Compound, Symmetry, Theory, Remark, Bulk modulus B [GPa]
Ti3Mo3Al2, Pmm2, PBEsol, -, 170
Mo₂RhCo, Pmmm, PBEsol, -, 289
Ru₇Co, Fm3̄m, MACE-MPA-0 (machine-learned potential), -, 300
TaPdGe, P6̄m2, PBEsol, -, 206
Co2WSi3, P-4m2, PET-OMat-S (machine-learned potential), -, 199
ordered NaSe₀.₇₅S₀.₂₅, P3m1, PBEsol, -, 25
Sc₃ZnGa₃Ge₂, P6̄2m, PBEsol, -, 91
AgAu₂Al, P6₃/mmc, HSE06, -, 114
In3Ga3SSe5, Cm, HSE06+D3(BJ), -, 34
RuRhZnSn, F4̄3m, PBEsol, "doubtful: differences from other cells or methods may come from unequal k-meshes, smearings or other settings", 203
Zr4Sn2CN, P-3m1, PET-OMat-S (machine-learned potential), -, 129
VCrIr₃Fe₃, P6̄m2, PBEsol, doubtful, 269